zincite (ZnO), Ag–F defect pair (AgZn–FO), q = +1, S = 1/2, approximate Cs symmetry | HSE | net spin on all the Ag atoms: 0.43 electrons | net spin on all the F atoms: 0.00 electrons | net spin on all the O atoms: 0.56 electrons | net spin on all the Zn atoms: 0.02 electrons
the reactant complex of the gas-phase abstraction WH2Cp2 + F → WHCp2 + HF, doublet | PBE0-D3(BJ)//ωB97X-D3(BJ) (remark: not checked against measurements; strong spin-orbit coupling is left out) | enthalpy at 298 K relative to the separated reactants: -240.8 kJ/mol
Mo (Im-3m), ordered alloy with Au on 1 of 16 Mo sites, neutral Mo15Au cell of symmetry Pm-3m, in tension along [100], other stresses relaxed | RPBE | true tensile stress (at 1% tensile strain): 2.66 GPa | true tensile stress (at 2.5% tensile strain): 6.33 GPa | true tensile stress (at 5% tensile strain): 11.6 GPa | true tensile stress (at 7.5% tensile strain): 15.8 GPa | true tensile stress (at 10% tensile strain): 18.2 GPa | true tensile stress (at 11.2% tensile strain): 18.5 GPa
reaction Ru(dmpd)2* → Ru(dmpd)* + dmpd* on Ru(10-15) precovered with 5.9 O per nm², 1.69 nm² cell, dmpd: 2,4-dimethylpentadienyl | harmonic transition-state theory on RPBE//rev-vdW-DF2 (remark: the layer rearranges into a higher form than its reference, and a lower one may exist; the search may have missed a lower arrangement of the layer; only an estimate, as no saddle converged; may be too fast, as any rise to the separated fragments isn't counted; DFT didn't follow the whole path) | log10 of the reaction probability per collision from the gas (300 °C, if the layer doesn't block it): -15.8
monoclinic HfO2 (P21/c), vacancy of Hf next to interstitial H, net spin 1 μB at charge -2 and 0 μB at charge -3 | HISS (remark: one charge is never the lowest (negative U); the host also self-traps holes; such barriers missed their lab check, and real ones can be far lower) | Marcus capture barrier (hole capture at charge -3): 0.04 eV
beta-Si$_3$N$_4$, Mg–P defect pair (MgSi–PSi), charge 0, spin 1/2, about C1 symmetry, nucleus: P with 4 N at 1.57 to 1.69 Å, part of the defect, 3.56 Å from the atom with the most spin | PBEsol on HSE06 geometries (remark: the isotropic part lacks core polarization; in a test radical the isotropic part was over 25% off the all-electron value) | isotropic ³¹P hyperfine coupling a: -4.09 MHz | axial ³¹P hyperfine coupling b (A∥ = a + 2b): 0.71 MHz
MgAl2O4 spinel (Fd-3m), Au on Mg's site, in the growth that favours it most, with chemical potentials relative to the elements of 0 eV for Au and -5.14 eV for Mg | r²SCAN with HSE06 band edges (remark: an unsure finite-size correction; not checked against measurements) | formation energy with Fermi level at valence band top (charge +3): 0.40 eV
alpha-cristobalite SiO$_2$ (101) surface carrying 4.9 × 10¹⁴ single silanols/cm², band of the Hf-O stretch of OH bonded to Hf (mixed with the motion of the slab's own bonds; the highest in wavenumber of 3 such; one mode per cell) at the reacting site before the step Hf-O-H* + ZnEt2 → Hf-O-ZnEt* + C2H6 (earlier: HfCl4 binds at O-H and loses Cl as HCl, then H2O replaces the grafted group's Cl with OH, releasing HCl (three times)), in-plane cell area of 1.6 nm² | GGA-PBEsol (remark: not checked against measurements; less sure, as it couples to atoms that were held) | infrared intensity (per cell, field normal to the surface): 81 km/mol
α-Al$_2$O$_3$ (No. 167), Cl–Hf defect pair (ClO–HfAl), ground-state configuration in each charge state | r²SCAN (remark: the supercell may bias an open shell's anisotropy; not checked against measurements) | slope of the formation energy with tensile biaxial strain in the (001) plane (charge +1, Fermi level at the valence band top): -531 meV/% | slope of the formation energy with tensile strain under uniaxial stress along [100] (charge +1, Fermi level at the valence band top, minimum over orientations): -214 meV/% | slope of the formation energy with tensile strain under uniaxial stress along [100] (charge +1, Fermi level at the valence band top, maximum over orientations): -165 meV/%
NbB2 (P6/mmm), Zn on Nb's site | optB86b-vdW on r²SCAN geometries (remark: not checked against measurements) | solution energy (against bulk Zn and bulk Nb): 3.10 eV
gaseous AlH(iBu), name: hydrido(isobutyl)aluminium | binary-encounter-Bethe (BEB) theory on Hartree-Fock orbitals with an ωB97M-V threshold (remark: this method missed its lab check) | peak total electron-impact ionization cross section: 14.7 Å²
solid Mn(C11H12N)(CO)3, molecular crystal, space group P-1, 2 formula units per primitive cell | r²SCAN+rVV10//rev-vdW-DF2 (remark: the same calculation in rev-vdW-DF2 missed its lab check on differences between like compounds; melting and decomposition are ignored) | log10 of the vapor pressure in Pa (25 °C): -4.0 | log10 of the vapor pressure in Pa (75 °C): -1.0 | log10 of the vapor pressure in Pa (125 °C): 1.2 | log10 of the vapor pressure in Pa (175 °C): 2.9 | sublimation temperature at a vapor pressure of 1 Torr: 424 K
amorphous InZnO_x (In/Zn = 5/1), O atom (neighbours In at 2.12 Å (which has 6 O), In at 2.15 Å (5 O), In at 2.16 Å (6 O), In at 2.22 Å (6 O)), non-defective cell, melt-quench realization 1, spectrum broadened by 1 eV, photon energies calibrated using the experimental ZnO peak | LAK with a full core hole on r²SCAN geometries (remark: such values missed their lab check; a learned potential made the glass) | onset of the O K-edge absorption (where the cross-section reaches 0.25 Mb): 531.65 eV | centroid of the O K-edge absorption (over 528 to 548 eV): 538.31 eV | peak energy of the O K-edge absorption (1st of 2 peaks): 533.3 eV | peak energy of the O K-edge absorption (2nd of 2 peaks): 538.4 eV
amorphous mixed oxide of indium, gallium and zinc in the atomic proportions 2:3:1, O vacancy with one H 3.4 Å away (charge 0; as H on metal; the missing O was bonded to 2 In and 2 Ga; the metals nearest to the vacant site are In at 2.2 Å, In at 2.3 Å, Zn at 2.4 Å, In at 2.7 Å and Ga at 3.2 Å) | HSE (remark: not checked against measurements; a learned potential made the glass) | energy relative to the mean of the two neighbouring charge states (positive if this form is never stable): 1.38 eV
elementary step NH$_3$* → NH$_2$* + H* on F-covered Rh(111) with 11.9 preadsorbed F atoms per nm², in-plane cell area 1.01 nm² | rev-vdW-DF2 (remark: this method missed its lab check on clean surfaces' barriers; any barrier to entering the layer is left out) | energy of the transition state relative to the gas-phase reactant: 0.29 eV
3C-SiC (No. 216), interstitial N atom (N$_{i}$), 3C polytype, -1 charge state, C1 symmetry | PBEsol at r²SCAN's lattice | bond length N-C (at the defect): 1.420 Å
amorphous InGaO_x (In/Ga = 1/5), O atom (bonded to 1 In and 2 Ga at 1.84 to 2.15 Å), quenched, defect-free, sample ID 8 | r²SCAN with semicore states (remark: such values missed their lab check; a learned potential made the glass; the sign means little, as η is near 1) | quadrupole coupling C_Q of ¹⁷O: -4.81 MHz
a 3-atom Cu cluster on TiN(111), with a full layer of NH in the places of the next N, lowest flat-lying form | r²SCAN+rVV10 (remark: an idealized termination) | shortest Cu-Cu distance within the cluster: 2.51 Å | shortest distance to a surface N atom: 1.92 Å | net Bader charge on the cluster: 1.46 e | adhesion energy against the free cluster frozen in this shape (positive if bound): 2.74 eV
Cl migration at Cu(100) (toward the bulk), chlorine at 1.7 atoms/nm², surface-to-subsurface, from the lowest-energy surface site to the lowest-energy site 2.15–4.3 Å deep | RPBE on rescaled rev-vdW-DF2 geometries (remark: not checked against measurements; a lower route may have been missed; the saddle leads to a state with a displaced host atom) | overall barrier (without zero-point energy): 5.51 eV
otherwise H-passivated Si(001)-(2×1) surface, band of the Ge-Si stretch of SiH3 bonded to Ge (one mode per cell) at the reacting site after the step SiH3Cl(g) → SiH3* + Cl* (at the two atoms of one dimer (bare Ge and bare Ge)), in-plane cell area of 2.4 nm² | r²SCAN+rVV10 (remark: the product may have lower forms) | harmonic wavenumber: 351 cm-1 | harmonic wavenumber with D in place of H: 340 cm-1
Co(CH$_3$N(CH$_3$)CH$_2$CHN(CH$_3$)CH$_3$)Cl$_2$ adsorbate on CoSi$_2$(110) with mixed Co/Si termination | rev-vdW-DF2 (remark: some starts fell apart, so it may be short-lived) | C-C bond length within the adsorbate: 1.51 Å | Co-N bond length within the adsorbate: 2.06 Å | longest Co-Cl bond length within the adsorbate: 2.54 Å
C2H4 adsorbed on Ir(111) precovered with 5.8 N per nm², 1.03 nm² cell | RPBE//rev-vdW-DF2 (remark: the same calculation in rev-vdW-DF2 missed its lab check on clean surfaces) | adsorption energy (negative if bound): -0.23 eV | change in adsorption energy from the clean surface (positive if weaker): 0.37 eV
amorphous Ga2O3, reaction Ga-O + HF → Ga-F + H-O of one molecule with one Ga-O bond, at one 1.78 Å bond picked for a low product, with the attacked Ga bonded to 4 O, and the leaving O to 2 Ga at an angle of 140° to the bond | PBE0-D3(BJ) on r²SCAN+rVV10 geometries (remark: a learned potential made the glass; the molecule falls apart with no barrier; the attacked bond doesn't fully break) | calculated gap of the cell at Γ (in the product): 4.50 eV
prereaction complex for the ligand exchange TiH$_2$F$_2$(g) + BH$_3$(g) → TiH$_3$F(g) + BH$_2$F(g), spin singlet | ωB97X-D3(BJ) | entropy at 298 K and 1 bar relative to the separated reactants: -143.7 J/(mol K) | Ti-B distance (additional bond between the two reactants): 2.13 Å | Ti-B Mayer bond order (additional bond between the two reactants): 0.61 | Ti-H distance (additional bond between the two reactants): 1.99 Å | Ti-H Mayer bond order (additional bond between the two reactants): 0.24 | H-B distance (additional bond between the two reactants): 1.28 Å
amorphous mixed oxide of indium, gallium and zinc in the atomic proportions 4:1:1, O atom (bonded to 2 In and 2 Zn at 1.95 to 2.20 Å), quenched, defect-free, sample ID 6 | r²SCAN with semicore states (remark: such values missed their lab check; a learned potential made the glass; the sign means little, as η is near 1) | quadrupole coupling C_Q of ¹⁷O: 1.88 MHz
missing O atom near the interface of amorphous La$_2$O$_3$ with amorphous SiO$_2$, at a depth of 2.2 Å in amorphous La$_2$O$_3$ from interface 2, 4-fold coordinated by La | HISS (remark: one site in one model; a metastable level in HSE06; the glass itself may hold the carrier; not converged with the cell's size; a lower structure may be missing; the same calculation in HSE06 missed its lab check) | transition level above valence band of amorphous La2O3 (+2/0): 4.36 eV
zero-bias junction of w-ZnO(0001) with V-terminated VN(111) on both sides, 8 cation planes thick, rock-salt VN strained to fit the film, single domain, planes counted from the interface that the polarization points away from | r²SCAN+rVV10 (remark: not checked against measurements; an electrode reconstructed; an interface reacted) | mean cation Bader charge in cation plane 7: 0.96 e | mean cation Bader charge in cation plane 8: 0.20 e
La$_2$Si$_2$O$_7$ with an amorphous structure, one Ne atom | r²SCAN on r²SCAN+rVV10 geometries (remark: not checked against measurements; a learned potential made the glass; in some cells counted from a lower form of the glass, or a structure isn't fully relaxed) | solution energy at the lowest site (from the free gas, negative if bound, median over 5 cells): 0.14 eV
Hf_Ru in a-Ru$_{70}$Ta$_{30}$, site average | RPBE on r²SCAN geometries (remark: not checked against measurements; a learned potential made the glass; some hops differ from the host atom's; only 2 sites gave a value; sites were chosen for an easy hop of the host's atom) | binding energy to a neighbouring Ru vacancy (positive if they attract): 0.81 eV
thermal atomic layer deposition of Ni on Ni(111) with Ni[MeC(NMe)2]2 as precursor and N$_2$O as co-reactant, doses: 10 Pa for 2 s then 100 Pa for 10 s, with 5 s purges, Me-amd: N,N'-dimethylacetamidinate | a mean-field microkinetic model on r²SCAN+rVV10//rev-vdW-DF2 (worse than guessing on published processes) (remark: this model missed its lab check; the model has no sink for the precursor's carbon, so any that stays limits growth) | lowest temperature of the ALD window (scanned from 50 to 400 °C): 300 °C
alpha-quartz GeO2 (P3121), vacancy of Ge next to a vacancy of O, charge +1, spin 1/2, about C1 symmetry, nucleus: Ge with 4 O at 1.70 to 1.92 Å, part of the defect, 4.25 Å from the atom with the most spin | PBEsol on HSE06 geometries (remark: the isotropic part lacks core polarization) | isotropic ⁷³Ge hyperfine coupling a: 0.05 MHz | axial ⁷³Ge hyperfine coupling b (A∥ = a + 2b): -0.03 MHz
gaseous Mn(SiH3)(CO)4, name: tetracarbonyl(silyl)manganese | ωB97M-V//ωB97X-D3(BJ) (remark: not checked against measurements) | vertical ionization energy: 8.59 eV | adiabatic ionization energy (the cation is rearranged): 7.49 eV | anion vertical detachment energy: 2.77 eV